First-principles data

| Formula | Space group | Case | Theory | Remark | Result |
|---|---|---|---|---|---|
| In<sub>2</sub>Al<sub>2</sub>BAs<sub>5</sub> | No. 1 | As<sub>Al</sub><sup>0</sup> (site 2 of 2), vs. pure elements, 30 atoms/cell | MACE-MPA-0+D3(BJ) (machine-learned potential) | - | defect formation energy 1.61 eV |
| tapiolite FeTa<sub>2</sub>O<sub>6</sub> | - | - | r2SCAN | - | net spin moment 0.44 μB per atom |
| TaNb<sub>3</sub>As<sub>2</sub>P<sub>2</sub> | No. 25 | Si<sub>As</sub> (next to 4 Nb and 2 Ta), with 25% silicon | PBEsol | - | lattice parameter along the a axis 3.355 Å; unit-cell parameter b 3.394 Å; unit-cell edge length c 11.42 Å; mean dopant-site bond length (CN = 6) 2.572 Å; relative variation of the volume per atom -0.425 % |
| Ga<sub>3</sub>As<sub>2</sub>Sb | No. 44 | - | HSE06@PBE | - | calculated lowest direct bandgap 0.799 eV |
| AgReO4 | I41/a | (001) surface, 11.6 Å film | PBE0@PBE | - | calculated band gap E<sub>g</sub> 4.49 eV |
| CrOCl | No. 59 | two-dimensional (2D) nanosheet, 2 monolayers | rev-vdW-DF2 | - | electron affinity χ 5.17 eV |
| PrZn3Si2 | P6/mmm | - | PBEsol | - | lattice parameter along the a axis 5.366 Å; unit-cell edge length c 4.059 Å; ρ<sub>calc</sub> 6.452 g/cm3; mean nearest-neighbour (NN) spacing 2.644 Å; mean separation ⟨d⟩ between praseodymium and its 18 closest neighbors 3.275 Å |
| AlGaAs<sub>2</sub> (aluminum gallium arsenide) | No. 8 | (010) slab, 6.0 Å thick layer | LDA | - | electron affinity χ 4.73 eV |
| VSnS<sub>4</sub> (vanadium tin sulfide) | No. 12 | - | LDA | doubtful: it includes the strain energy of another functional's geometry | enthalpy of formation -0.65 eV per atom |
| inverse spinel Cd<sub>2</sub>SnO<sub>4</sub> | No. 74 | v<sub>Cd</sub><sup>0</sup> (6-fold site), 28-atom supercell | PBEsol | - | average displacement of first-nearest-neighbor atoms away from the defect site 0.101 Å; largest displacement of a host atom 0.146 Å |
| CuInAl intermetallic | No. 216 | - | PET-OMAD-S (machine-learned potential) | - | enthalpy of formation -0.04 eV per atom |
| CsKSe (cesium potassium selenide) | No. 216 | (110) slab, 8.5 Å thick layer | AM05 | - | ionization energy 3.29 eV |
| Sn<sub>2</sub>S<sub>3</sub>Te(110) | No. 44 | 10.9 Å thick layer | PBEsol | - | electron affinity χ 5.26 eV |
| B1 HfN | - | C<sub>N</sub>, substituted fraction x = 1/16 | PBE | - | ΔE<sub>sub</sub> 0.98 eV |
| MgZnGe<sub>2</sub>O<sub>6</sub> | No. 146 | Ga<sub>Ge</sub> (site 2 of 2), with 25% gallium | PBE | - | lattice parameter along the a axis 5.047 Å; unit-cell edge length c 14.00 Å; mean dopant-site bond length (CN = 6) 2.002 Å; relative variation of the volume per atom 0.750 % |
| Zr<sub>4</sub>Al<sub>2</sub>CS | No. 164 | N<sub>C</sub>, substituted fraction x = 1/4 | PET-OMAD-S (machine-learned potential) | - | ΔE<sub>sub</sub> -2.17 eV |